First-principles data

| Crystal | Space group | System | Theory | Remark | Result |
|---|---|---|---|---|---|
| F–Y pair (neutral atoms, isolated) | - | different orbitals for different spins, lowest state found | scalar-relativistic r²SCAN | - | expectation value of S² (1.6 Å apart) 0.00 |
| diamond cubic Si | - | B-Mn pair (B_{Si}–Mnᵢ), charge 0, spin 2, about Cs symmetry, nucleus: Si with 4 Si at 2.35 to 2.47 Å and 1 Mn at 2.41 Å, 2.41 Å from the atom with the most spin | DD-PBE0 on HSE06 geometries | - | net spin on the atom (in its Voronoi cell) 0.078 electrons |
| gas-phase dissociative ionization e⁻ + C6H6 → Ph⁺ + H + 2 e⁻ | - | parent molecule: benzene | ωB97M-V//ωB97X-D3(BJ) | - | thermochemical threshold energy at 0 K 12.91 eV |
| the aqueous cleavage of the Ge-H bond of Ge(SiH3)(OH)2-H (a cluster model of SiGe) by HF2⁻ | - | 3 further explicit waters, etchant at 1 mol/L, associative path | ωB97M-V/SMD//B3LYP-D4 | this method missed its lab check; the change with temperature is unreliable; ωB97M-V's barriers for Ge and SiGe are far above those from measured etch rates | Gibbs energy barrier at 80 °C (largest rise from the reactants or any minimum reached first) 118.4 kJ/mol; log10 of the Eyring rate per bond in s⁻¹ (80 °C, 1 mol/L of etchant) -4.6 |
| SiHBr adsorbed on Si-terminated TaSi2(10-12) | - | - | rev-vdW-DF2 | the surface itself rearranges | net Bader charge on the adsorbate -0.41 e; work function change on adsorption (one adsorbate per 1.53 nm²) 0.03 eV; highest harmonic wavenumber of the adsorbate 1460 cm-1 |
| amorphous InGaZnO₄ | - | In atom (neighbours O at 2.12, 2.14, 2.19, 2.20, 2.22 and 2.33 Å; nearest metal In at 3.16 Å; 4.0 Å from the defect) at an O vacancy (charge +1; the missing O was bonded to 2 Ga and 1 Zn; nearest metals Ga at 1.8 Å, Ga at 1.8 Å, Zn at 2.4 Å, Ga at 3.9 Å and In at 3.9 Å) | HSE06 on r²SCAN geometries | a learned potential made the glass; this form is never the stable one in HSE06 | net s spin on the atom (in its PAW sphere) 0.000 electrons; net p spin on the atom (in its PAW sphere) 0.000 electrons; net d spin on the atom (in its PAW sphere) 0.000 electrons |
| a-In–Ga–Zn–O with cation ratio In:Ga:Zn = 2:1:2 | - | O atom (bonded to 1 In, 1 Ga and 3 Zn at 1.86 to 2.49 Å), undefected host, quenched structure no. 4 | HSE06 on r²SCAN geometries | such values missed their lab check; a learned potential made the glass; the sign means little, as η is near 1 | quadrupole coupling C_Q of ¹⁷O 1.78 MHz |
| tetragonal Si₂W | #139 | C11b structure, equibiaxial tension in the (110) plane, out-of-plane stress relaxed | r2SCAN | - | lowest phonon frequency (over a small supercell's wavevectors without the translations, negative if imaginary, at 8% biaxial strain) 1.62 THz |